Calculated properties

r²SCAN gives an N vacancy with added F near the interface of Al2SiO5 on GaN(0001) (1.5 Å into the GaN from interface 1, the Ga face, (0001), of GaN against Al2SiO5) (remark: one site in one model; a metastable level in HSE06; its depth differs with its charge; the same calculation in HSE06 missed its lab check) a thermodynamic charge transition level ε(+1/0) referenced to the GaN valence band maximum of 1.24 eV.
r²SCAN gives the (210) surface plane of ZrC (zirconium carbide) (space group Fm-3m) (outermost C atom of a relaxed 1×1 slab, Zr–C-terminated on both sides, thickness 15.8 Å, interlayer spacing 1.05 Å at the cleavage plane) an out-of-plane displacement Δz from the bulk site (positive outward) of -0.11 Å, an in-plane shift Δr∥ from the bulk lattice site of 0.14 Å, a partial charge from Bader analysis of -1.80 e and a shortest C-Zr interatomic distance of 2.169 Å.
HSE06-D3(BJ)//r²SCAN+rVV10 predicts that the reaction O-Si(OEt)3* + N2H4 → O-Si(OEt)2(NHNH2)* + EtOH (co-reactant's ligand exchange; following O-H* + Si(OEt)4 → O-Si(OEt)3* + EtOH; the grafted Si is bonded to one O of the surface) on α-cristobalite SiO2(101) with a single-silanol density of 4.9 nm⁻² (1.63 nm² supercell) (remark: not checked against measurements) has an E_ads before reaction (negative = bound) of -0.87 eV, a reaction energy after byproduct desorption, relative to the separated reactants of 0.49 eV, an energy of reaction ΔEr at the most favourable site studied (reactants and products both separated) of 0.36 eV, a reaction energy ΔEr before product desorption, referenced to the separated reactants of -0.06 eV and a ΔE_des (gaseous product) of 0.56 eV.
HSE06 on r²SCAN geometries gives an O atom (neighbours Ga at 1.87 Å (which has 4 O), Zn at 1.97 Å (4 O), Zn at 2.08 Å (4 O), Ga at 2.10 Å (5 O); 2.49 Å from the defect) at interstitial H (charge -1; as H on metal; nearest metals Ga at 1.7 Å, Zn at 1.8 Å, Ga at 2.8 Å, Ga at 3.0 Å and Ga at 3.1 Å) in amorphous oxide with a metal composition of In:Ga:Zn = 1:4:1 (remark: such values missed their lab check; a learned potential made the glass; usually not the lowest form at this charge) a ¹⁷O quadrupolar coupling constant C_Q of -2.86 MHz and a ηQ of 0.26.
rev-vdW-DF2 gives the band of the scissor of SiH2 bonded to two Si (mixed with the antisymmetric deformation of SiH3 bonded to Si; one mode per cell) at the reacting site after the step Si2H6(g) → Si2H5* + H* (at the two atoms of one dimer (bare Si and bare Si)) on clean Si0.5Ge0.5(001)-(2×1) surface (cell area 2.5 nm²) (remark: not checked against measurements; the product may have lower forms) a per-cell infrared absorption intensity for light polarized normal to the surface of 4.4 km/mol.
r²SCAN gives an ordered alloy with Be substituting for 1 of 16 Mo atoms in Mo (molybdenum) (space group Im-3m) (uncharged Mo15Be ordered cell, symmetry Pm-3m, pulled along [100] under uniaxial stress) a tensile stress (true) at 13.8% extension of 26.5 GPa and a tensile stress (true) at 15% extension of 25.5 GPa.
r²SCAN gives diffusion of Mn along the Cu(111)–α-Al2O3(0001) coincidence boundary, Al2O3 being O-terminated (13:4 lattice match, 13.9° rotation, strains of -4.2% and -4.2% in Al2O3) (remark: this method missed its lab check; an idealized interface) a substitutional manganese energy relative to the most stable manganese state there of 0.01 eV.
harmonic transition-state theory on RPBE//rev-vdW-DF2 gives the reaction Pt(cod)* + O* → Pt(cyclo[CH2CH2CHCHCH2CHCHCH])* + OH* on Pt(111) (cod: 1,5-cyclooctadiene) a log10 of the forward rate constant in s⁻¹ at 200 °C, per site at unit coverages of -0.8, a log10 of the forward rate constant in s⁻¹ at 300 °C, per site at unit coverages of 1.6, a log10 of the forward rate constant in s⁻¹ at 400 °C, per site at unit coverages of 3.4 and a log10 of the site-normalized backward rate constant in s⁻¹ at unit coverages, 300 °C of 8.7.